At the transition-state theory on r2SCAN+rVV10 level, the reaction Hf(OtBu)4 → Hf(OtBu)3* + OtBu* (Hf(OtBu)4 = tetrakis(tert-butoxo)hafnium) at a full inhibitor layer of ethanol (bound by EtOH → C2H5O* + ½ H2; 6.7 per nm²) on clean W(110) (cell footprint 1.48 nm², gas pressure set to 10 Pa) (remark: not checked against measurements; from a constrained structure, not a true saddle; the final products' energy is unknown; with estimated vibrations) shows a log10 of the net rate per site in s⁻¹, ignoring competing reactions (150 °C) of -80.5, a log10 of the net rate per site in s⁻¹, ignoring competing reactions (250 °C) of -66.5 and a log10 of the net rate per site in s⁻¹, ignoring competing reactions (350 °C) of -57.0.
At the transition-state theory on ωB97M-V//r2SCAN+rVV10 level, the reaction Ru(tmm)(CO)3 → Ru(tmm)(CO)2* + CO (Ru(tmm)(CO)3 = tricarbonyl(trimethylenemethane)ruthenium) at a full inhibitor layer of acetic acid (bound by AcOH + OH* → C2H3O2* + H2O; 0.7 per nm²) on amorphous SiO<sub>2</sub> with a methylated surface, used as a model of SiOCH, having 2.8 Si-CH<sub>3</sub> and 1.4 OH per square nanometer (cell footprint 1.45 nm², gas pressure set to 10 Pa) (remark: not checked against measurements; an unconfirmed saddle; one patch of a glass that a learned potential made; the slab may have a lower form; with estimated vibrations) shows a log10 of the net rate per site in s⁻¹, ignoring competing reactions (150 °C) of -13.5, a log10 of the net rate per site in s⁻¹, ignoring competing reactions (250 °C) of -11.0 and a log10 of the net rate per site in s⁻¹, ignoring competing reactions (350 °C) of -9.3.